Simulation summary

HSE06 on r2SCAN geometries run on InGaZnO4 (amorphous, low density, 5.24 g/cm³), O atom (bonded to 1 In, 1 Ga and 1 Zn; 3.69 Å from the defect) at an O vacancy (charge +2; the missing O was bonded to 2 In, 1 Ga and 1 Zn; nearest metals Zn at 1.9 Å, Ga at 2.0 Å, In at 2.3 Å, In at 3.1 Å and In at 3.6 Å) (remark: such values missed their lab check; a learned potential made the glass; includes a lasting rearrangement of the glass) finished: ¹⁷O quadrupolar coupling constant C_Q = 4.28 MHz